- interstitial O in amorphous Ga-Zn-O with an Ga/Zn atomic ratio of 1/5, site hosting a peroxide anion at net defect charge 0, cation–O distances 1.94 Å (Ga), 2.05 and 2.23 Å (both Zn) for one atom, 1.97 and 2.14 Å (both Zn) for the other: r2SCAN (remark: a learned potential made the glass; not checked against measurements, and a related check on crystals missed; one site in one model) E(0/2-) - E_VBM 0.36 eV
- gas-phase PH(CF3) fragmenting into P(CF3) and atomic hydrogen: B2GP-PLYP-D3(BJ)//ωB97X-D3(BJ) (remark: not checked against measurements) bond dissociation energy at 0 K 3.20 eV
- Ni(dmap)2 adsorbed on Si-terminated NiSi2(111), dmap: 1-dimethylamino-2-propoxide: rev-vdW-DF2 (remark: this method missed its lab check) adsorption energy, with more negative values meaning stronger binding -1.50 eV, ΔE_form, energy zero set by solid Ni and CH4, H2O, NH3 and H2 gases 8.31 eV
- SiH2Cl2 on clean CoSi2(111) with a Si-Co-Si trilayer termination, coverage 0.91 per nm², reacted: split into SiH2Cl (on Co and Si) and Cl (on Co and Si), 1 Si-Cl bond opened: vdW-DF2 (remark: not checked against measurements; other products may be lower) reactive adsorption energy E_ads vs. gas-phase adsorbate (more negative = stronger binding) -0.03 eV
- β-Ga2O3 in C2/m, Cr on Ga's site, on the Ga site with 4 O neighbours at a mean 1.84 Å, net spin 1 μB at charge +2 and 2 μB at charge +1, in a metastable form at charge +1: DD-r2SCAN (remark: such barriers missed their lab check, and real ones can be far lower) electron capture barrier E_b (classical, CCD, initial charge state q = +2) 1.56 eV, Marcus barrier for conduction-band electron capture by the +2 charge state 1.75 eV
- cubic ordered In0.75Al0.25As in P-43m, Hf_{Al}, atomically ordered alloy, each species in equilibrium with its pure elemental phase: HSE06 (remark: a hybrid suits this metal reservoir poorly; not checked against measurements) defect formation enthalpy with the Fermi energy at midgap 0.20 eV, lowest-formation-energy charge state at midgap 1 e, ΔE_f(q = +1) with the Fermi energy at the VBM -0.32 eV
- cubic MgO in Fm-3m, Na_{Mg}, ground-state structure at each charge state q: HSE06 (remark: not checked against measurements) E_f(strained) − E_f(unstrained) for q = -1 at E_F = E_VBM, hydrostatic ΔV/V_0 = -1.5% 87 meV, E_f(strained) − E_f(unstrained) for q = -1 at E_F = E_VBM, hydrostatic ΔV/V_0 = +1.5% -87 meV, formation energy relative to the unstrained crystal at -2% biaxial strain in the (001) plane, most stable orientation, defect charge -1, Fermi energy at the valence band edge 111 meV, formation energy relative to the unstrained crystal at +2% biaxial strain in the (001) plane, most stable orientation, defect charge -1, Fermi energy at the valence band edge -182 meV, formation enthalpy change of the defect in charge state -1 with uniaxial loading along [110] to -1% strain, preferred orientation, Fermi energy at the valence-band edge 5 meV, formation enthalpy change of the defect in charge state -1 with uniaxial loading along [110] to +1% strain, preferred orientation, Fermi energy at the valence-band edge -84 meV
- reaction 5 Ta(CH3)3Cl2(g) + 32 SiHCl3(g) → Ta5Si3(s) + 15 SiCl3CH3(g) + 14 SiCl4(g) + 27/2 H2(g) + 5 HCl(g): rev-vdW-DF2 (remark: this method missed its lab check, putting depositions too far uphill) reaction energy without zero-point or thermal corrections -12.22 eV, reaction free energy ΔG(T = 200 °C, p_i = 1 bar for each gas) -15.50 eV, reaction free energy ΔG(T = 300 °C, p_i = 1 bar for each gas) -16.12 eV, reaction free energy ΔG(T = 400 °C, p_i = 1 bar for each gas) -16.76 eV
- Sr2Bi3 in Pnna, r2SCAN structure, axes c < b < a: r2SCAN (remark: without dispersion, so weakly bound layers or chains may lie too far apart) ρ₀λ product along a (constant mean free path approximation) 144 ×10⁻¹⁶ Ω m², b-axis ρ₀λ figure of merit in the constant-mean-free-path approximation 29.5 ×10⁻¹⁶ Ω m², resistivity–mean free path product for transport along c, constant-λ approximation 32.1 ×10⁻¹⁶ Ω m², ρλ product (constant mean free path, from the direction-averaged conductivity) 41.7 ×10⁻¹⁶ Ω m²
- clean Cu(111) surface, reaction HfCp(NMe2)3 → C11H22HfN3* + H* (by C-H scission; HfCp(NMe2)3 = (cyclopentadienyl)tris(dimethylamido)hafnium) at a full inhibitor layer of iodoethane (bound by EtI → C2H5* + I*; 2.7 per nm²), less one molecule per cell,, simulation cell cross-section 1.48 nm²: r2SCAN+rVV10 length of the reacting C–H bond in the transition-state structure 1.78 Å, length of the reacting H–Cu bond in the transition-state structure 1.78 Å, length of the reacting C–Cu bond in the transition-state structure 3.03 Å
- threefold-coordinated Ge atom with three O neighbors and a dangling bond in the vicinity of the nitrided-GeO2/Ge(001) interface, 5.1 Å into the amorphous GeO2 from interface 1, total charge 0, reaction: Ge• + H2 → Ge-H + H: HSE06 (remark: one path at one site in one model; the end was held apart, and is no minimum; not checked against measurements) energy of the reaction-path end point relative to the neutral dangling bond and H2 at infinite separation 1.07 eV
- bare zinc-blende ZnS(110), surface Zn atom (bonded to 3 S; 0.5 Å below the surface's top heavy atom; one of 6 alike): HSE06 ΔSCF on r2SCAN+rVV10 geometries (remark: its lab check passed, but had no case like this; its calibration, in a metal, may not carry over) E_B(Zn 2p3/2) (E_vac = 0, calibrated to one experimental line) 1027.72 eV
- oxygen vacancy after H addition in the near-interface region of Al2O3 (amorphous) on In2O3(001) (bixbyite), depth in a-Al2O3 = 5.2 Å, relative to interface 1: HISS (remark: one site in one model; one charge is only metastable; the passivant doesn't stay bonded at the defect; includes a wider rearrangement of the stack; the same calculation in HSE06 missed its lab check) ε(+3/+2) relative to the valence band maximum of bixbyite In2O3 6.72 eV, ε(+3/+1) relative to the valence band maximum of bixbyite In2O3 4.19 eV
- L21 NbNi2Sn, geometry optimized at the r²SCAN level: r2SCAN + Boltzmann transport with a constant mean free path (remark: not checked against measurements; the lattice has imaginary phonons at 295 K in one or more functionals) transverse ordinary magnetoresistance Δρ/ρ_0 (three-axis mean, B × mean free path = 100 T·nm) 0.27 %, transverse ordinary magnetoresistance Δρ/ρ_0 (three-axis mean, B × mean free path = 1000 T·nm) 10 %, orbital LMR at B × MFP = 100 T nm (mean of three axes) 0.25 %, orbital LMR at B × MFP = 1000 T nm (mean of three axes) 10 %
- bare InP(110), surface In atom (bonded to 3 P, and to C of the adsorbate; 0.1 Å below the adsorbate-free surface's top heavy atom) beside reacted GaMe3 (split into C2H6Ga (on P) and CH3 (on In)), coverage 0.68 per nm²: HSE06 ΔSCF on r2SCAN+rVV10 geometries (remark: its lab check passed, but had no case like this; its calibration, in a metal, may not carry over; other products may be lower) In 3d5/2 XPS peak position on a binding-energy scale zeroed at the adsorbate-free surface's vacuum level and calibrated with one measured line 448.78 eV
- clean TiN (100) facet, Mo(C6H6)2 adsorbed, simulation cell cross-section 1.16 nm²: transition-state theory on optB88-vdW//r2SCAN+rVV10 (remark: not checked against measurements; a structure isn't fully relaxed) k_B T² d ln k_des/dT for molecular desorption at 250 °C 0.78 eV, log10 k_des (k_des in s⁻¹) for desorption of the intact molecule at 150 °C 6.7, log10 k_des (k_des in s⁻¹) for desorption of the intact molecule at 250 °C 8.5, log10 k_des (k_des in s⁻¹) for desorption of the intact molecule at 350 °C 9.7, log10 k_des (k_des in s⁻¹) for desorption of the intact molecule at 450 °C 10.6
- methylated amorphous SiO2 with 2.8 Si-CH3/nm² and 1.4 OH/nm² (model of SiOCH), RuO4 adsorbed on a full inhibitor layer of (dimethylamino)trimethylsilane (bound by SiMe3(NMe2) + H* → SiC3H9* + C2H7N; 0.7 per nm²), simulation cell cross-section 1.45 nm²: r2SCAN+rVV10 (remark: not checked against measurements; one patch of a glass that a learned potential made; the slab may have a lower form) molecular adsorption energy (negative if bound) -0.60 eV
- HfZrO4 in Cmmm, W on Zr's site, with the pure elements as reservoirs: r2SCAN with HSE06 band edges (remark: not checked against measurements) defect formation enthalpy with the Fermi energy at midgap 4.32 eV, lowest-formation-energy charge state at midgap 2 e
- CH3NCH2 adsorbed on the Al-terminated Al3Ta(110) surface: optB88-vdW//rev-vdW-DF2 (remark: the same calculation in rev-vdW-DF2 missed its lab check on binding energies) ΔG of adsorption at 200 °C and a pressure of 10 Pa, harmonic adsorbate model -0.23 eV, ΔG of adsorption at 300 °C and a pressure of 10 Pa, harmonic adsorbate model 0.04 eV, ΔG of adsorption at 400 °C and a pressure of 10 Pa, harmonic adsorbate model 0.32 eV
- Ti2Rh in I4/mmm, (111) top surface, current along [1-10], single crystal with fully diffuse surfaces: r2SCAN + a Boltzmann size-effect model (remark: not checked against measurements; its bulk resistivity comes from a calculation that missed its lab check) resistivity at 295 K for a film thickness of 5 nm 14.8 μΩ-cm, resistivity at 295 K for a film thickness of 10 nm 11.7 μΩ-cm, resistivity at 295 K for a film thickness of 20 nm 10.0 μΩ-cm
- otherwise clean Si(001)-2×1, with one Ga atom in the nearest like top site that isn't bonded to the site, reaction Cl* + H* → HCl(g) (recombinative desorption) at the two atoms of one dimer (Si-Cl and Si-H), 2.36 nm² cell: r2SCAN+rVV10 (remark: this method missed its lab check on barriers; a lower path may exist; no saddle was found) ΔE‡ 2.93 eV
- Si0.5Ge0.5(100)-(2×1), with one F on each dimer atom, etch step (*Ge)2(*GeF)SiF + HF(g) → (*Ge)2SiF2 + *GeHF (HF breaking the Si-Ge dimer bond), four-coordinate silicon site, initial bond distances 1.59 Å to fluorine and 2.38, 2.39 and 2.46 Å to germanium, 1.22 nm² cell: transition-state theory on ωB97M-V//r2SCAN+rVV10 (remark: r2SCAN+rVV10 missed its lab check on barriers; one random arrangement of the alloy) log10 r (r in s⁻¹ per free site) from the gas phase at 1 Torr, 25 °C -13.4, log10 r (r in s⁻¹ per free site) from the gas phase at 1 Torr, 250 °C -6.3, log10 r (r in s⁻¹ per free site) from the gas phase at 1 Torr, 600 °C -2.5, log10 of the surface reaction rate constant in s⁻¹ at 25 °C, from the adsorbed state -9.9, log10 of the surface reaction rate constant in s⁻¹ at 250 °C, from the adsorbed state -0.1, log10 of the surface reaction rate constant in s⁻¹ at 600 °C, from the adsorbed state 5.2
- hexagonal Ru in P63/mmc, B_{i}: PBEsol (remark: not checked against measurements) formation energy relative to the most stable B site 0.00 eV
- Si(001)–SiO2 interface model 2, Si atom (bonded to 3 O at 1.61 to 1.65 Å and 1 Si at 2.56 Å; 1.3 Å from the defect's centre; 1.5 Å into the amorphous SiO2 from the interface) at an O vacancy (charge 0; 0.2 Å into the amorphous SiO2 from the interface) in a stack: HSE06 ΔSCF (remark: atoms' shifts narrowly missed their lab check; one small model of the interface; the frozen core made Si's shifts 12% too large in test molecules) Si 2p core-level shift (CLS) referenced to the same atom in the defect-free cell -0.85 eV